Q: What does r²SCAN+rVV10, against HSE06's band edges give for As on Se's site in Ag2CdSiSe3S [Cm]?
A: The ionisation energy of the defect's deepest level with respect to the closer band edge is 0.61 eV, the donor transition level below the conduction band minimum is 1.29 eV and the dopant acceptor level above the VBM is 0.91 eV.

Q: What does r²SCAN+rVV10, against HSE06's band edges give for interstitial H in AgC2N3 [P3121]?
A: The ionisation energy of the defect's deepest level with respect to the closer band edge is 2.14 eV, the donor transition level below the conduction band minimum is 2.22 eV, the EA − EV is 2.29 eV and the formation energy of H_i⁺ at the VBM is -0.54 eV.

Q: What does r²SCAN, against HSE06's band edges give for the point defect Ag_Ga in GaAl₂P₃ [Cc, no. 9]?
A: The ionisation energy of the defect's deepest level with respect to the closer band edge is 0.97 eV.

Q: What does r²SCAN, against HSE06's band edges give for the point defect Beᵢ in Sr₃W₂O₉ [C2/c, no. 15]?
A: The ionisation energy of the defect's deepest level with respect to the closer band edge is 0.85 eV.

Q: What does a hydrogen-like model (on r²SCAN+rVV10's band mass) give for the point defect F_O in ThOTe [P4/nmm, no. 129] (remark: a hydrogen-like estimate)?
A: The ionisation energy of the defect's deepest level with respect to the closer band edge is 0.01 eV and the dopant donor level below the CBM is 0.01 eV.

Q: What does r²SCAN, against HSE06's band edges give for interstitial Al in Mg2Ti3O8 [P63mc]?
A: The ionisation energy of the defect's deepest level with respect to the closer band edge is 0.79 eV.

Task: estimate the r²SCAN, against HSE06's band edges result for Ca on Ge's site in ZnGeO3 [Pnma].
Answer: ionisation energy of the defect's deepest level with respect to the closer band edge 1.15 eV

Task: estimate the r²SCAN+rVV10, against HSE06's band edges result for interstitial H in Zr3Pt3Sb4 [I-43d].
Answer: ionisation energy of the defect's deepest level with respect to the closer band edge 0.07 eV, donor transition level below the conduction band minimum 0.07 eV, EA − EV 1.03 eV and formation energy of H_i⁺ at the VBM 0.91 eV

Task: estimate the r²SCAN, against HSE06's band edges result for the point defect Gaᵢ in Ag₂CuPSe₄ [I4̄, no. 82].
Answer: ionisation energy of the defect's deepest level with respect to the closer band edge 0.23 eV

Q: What does r²SCAN+rVV10, against HSE06's band edges give for the point defect P_Te in Cd₄ZnTe₅ [R3m, no. 160] (remark: with a trapped carrier that spread in a larger cell)?
A: The ionisation energy of the defect's deepest level with respect to the closer band edge is 0.21 eV and the EA − EV for P is 0.21 eV.

Q: What does r²SCAN, against HSE06's band edges give for Li on Mg's site in ilmenite-type MgSnO3 [R-3]?
A: The ionisation energy of the defect's deepest level with respect to the closer band edge is 1.41 eV and the EA − EV is 1.41 eV.

Q: What does r²SCAN, against HSE06's band edges give for the point defect Na_Ca in CaGeN₂ [Pbca, no. 61]?
A: The ionisation energy of the defect's deepest level with respect to the closer band edge is 0.36 eV, the EA − EV is 0.36 eV, the classical energy barrier to non-radiative capture at the defect is 3.83 eV and the acceptor-related emission peak energy is 3.02 eV.

Task: estimate the r²SCAN, against HSE06's band edges result for the point defect Ga_Si in 3C-SiC [F4̄3m, no. 216].
Answer: ionisation energy of the defect's deepest level with respect to the closer band edge 0.27 eV and EA − EV for Ga 0.27 eV

Task: estimate the r²SCAN+rVV10, against HSE06's band edges result for As on Se's site in CsScSe2 [R-3m].
Answer: ionisation energy of the defect's deepest level with respect to the closer band edge 0.76 eV and dopant acceptor level above the VBM 0.76 eV

Q: What does r²SCAN+rVV10, against HSE06's band edges give for interstitial H in Na3ScBr6 [P-31c]?
A: The ionisation energy of the defect's deepest level with respect to the closer band edge is 1.80 eV, the donor transition level below the conduction band minimum is 1.80 eV, the EA − EV is 3.01 eV and the formation energy of H_i⁺ at the VBM is -0.35 eV.

Q: What does r²SCAN, against HSE06's band edges give for the point defect Coᵢ in Bi₂O₂S [Pnnm, no. 58]?
A: The ionisation energy of the defect's deepest level with respect to the closer band edge is 0.76 eV.

Q: What does r²SCAN, against HSE06's band edges give for the point defect Li_Zn in zinc-blende ZnO?
A: The ionisation energy of the defect's deepest level with respect to the closer band edge is 0.42 eV and the dopant acceptor level above the VBM is 0.42 eV.

Q: What does r²SCAN, against HSE06's band edges give for interstitial Cu in BaSr2O3 [P-3m1]?
A: The ionisation energy of the defect's deepest level with respect to the closer band edge is 1.48 eV.

Task: estimate the r²SCAN, against HSE06's band edges result for the point defect Alᵢ in SnSi₂O₆ [C2/c, no. 15].
Answer: ionisation energy of the defect's deepest level with respect to the closer band edge 2.15 eV

Task: estimate the r²SCAN+rVV10, against HSE06's band edges result for the point defect Hᵢ in MgHg₂Cd₂Te₅ [I4̄m2, no. 119].
Answer: ionisation energy of the defect's deepest level with respect to the closer band edge 0.12 eV, donor transition level below the conduction band minimum 0.12 eV, EA − EV 0.93 eV and formation energy of H_i⁺ at the VBM 0.90 eV

Task: estimate the r²SCAN, against HSE06's band edges result for the point defect Coᵢ in anatase TiO₂.
Answer: ionisation energy of the defect's deepest level with respect to the closer band edge 1.53 eV

Task: estimate the r²SCAN, against HSE06's band edges result for the point defect Sb_Al in Al₂Te₄O₁₁ [P2₁/c, no. 14].
Answer: ionisation energy of the defect's deepest level with respect to the closer band edge 1.55 eV

Task: estimate the a hydrogen-like model (on r²SCAN's band mass) result for Zn on Ga's site in Ga3AlP4 [I-42m] (remark: a hydrogen-like estimate).
Answer: ionisation energy of the defect's deepest level with respect to the closer band edge 0.07 eV and EA − EV 0.07 eV

Q: What does r²SCAN+rVV10, against HSE06's band edges give for the point defect Hᵢ in B₂CS [I4̄2d, no. 122]?
A: The ionisation energy of the defect's deepest level with respect to the closer band edge is 0.70 eV, the donor transition level below the conduction band minimum is 0.70 eV, the EA − EV is 1.51 eV and the formation energy of H_i⁺ at the VBM is 1.68 eV.

Task: estimate the r²SCAN, against HSE06's band edges result for the point defect Teᵢ in bixbyite In₂O₃ [Ia3̄, no. 206].
Answer: ionisation energy of the defect's deepest level with respect to the closer band edge 1.25 eV

Task: estimate the r²SCAN, against HSE06's band edges result for the point defect Coᵢ in alpha-BiTaO₄.
Answer: ionisation energy of the defect's deepest level with respect to the closer band edge 2.18 eV

Task: estimate the r²SCAN, against HSE06's band edges result for the point defect Cuᵢ in In₃GaO₆ [Ia3̄, no. 206].
Answer: ionisation energy of the defect's deepest level with respect to the closer band edge 1.26 eV

Q: What does r²SCAN+rVV10, against HSE06's band edges give for the point defect P_S in AgHg₂InS₄ [Cm, no. 8]?
A: The ionisation energy of the defect's deepest level with respect to the closer band edge is 0.17 eV, the EA − EV is 0.51 eV, the classical energy barrier to non-radiative capture at the defect is 0.21 eV and the acceptor-related emission peak energy is 0.36 eV.

Q: What does r²SCAN+rVV10, against HSE06's band edges give for the point defect Sb_Te in Bi₃InTe₆ [R3m, no. 160]?
A: The ionisation energy of the defect's deepest level with respect to the closer band edge is 0.07 eV, the donor transition level below the conduction band minimum is 0.42 eV and the dopant acceptor level above the VBM is 0.07 eV.

Task: estimate the r²SCAN+rVV10, against HSE06's band edges result for interstitial Ga in Bi2Se3 [C2/m].
Answer: ionisation energy of the defect's deepest level with respect to the closer band edge 0.20 eV

Task: estimate the r²SCAN, against HSE06's band edges result for the point defect Scᵢ in HfTiO₄ [P1̄, no. 2].
Answer: ionisation energy of the defect's deepest level with respect to the closer band edge 1.41 eV

Q: What does r²SCAN, against HSE06's band edges give for Ni on Cu's site in Cu3VSe4 [P-43m]?
A: The ionisation energy of the defect's deepest level with respect to the closer band edge is 0.72 eV, the EA − EV is 1.01 eV, the classical energy barrier to non-radiative capture at the defect is 3.34 eV and the acceptor-related emission peak energy is 0.94 eV.